First-principles data

r2SCAN+SOC gives electron transport in HgKAs [P6₃/mmc, No. 194] (remark: The undoped crystal's own electrons and holes change the coefficient by 10 μV/K or more up to 10¹⁹ per cm³ at 300 K, up to 10¹⁹ at 600 K and up to 10²⁰ at 900 K, and the second set's often at heavier doping and lower temperature too. Those values hang on the gap, and on giving electrons and holes the same relaxation time. r2SCAN usually makes a gap too narrow. HSE06 gives these bands a gap of 0.18 eV) a thermopower at 900 K for a doping level of 1e+18 cm⁻³ of -76 uV/K, a thermopower at 900 K for a doping level of 1e+19 cm⁻³ of -83 uV/K and a thermopower at 900 K for a doping level of 1e+20 cm⁻³ of -102 uV/K.
HSE06 predicts that holes in the valence band of strontium gallate [P2₁/c, No. 14] (remark: The holes are so heavy that they may hop rather than move in bands, which the calculation assumes) has a thermopower at 900 K for a doping level of 1e+18 cm⁻³ of 853 uV/K, a thermopower at 900 K for a doping level of 1e+19 cm⁻³ of 655 uV/K, a thermopower at 900 K for a doping level of 1e+20 cm⁻³ of 456 uV/K and a thermopower at 900 K for a doping level of 1e+21 cm⁻³ of 260 uV/K.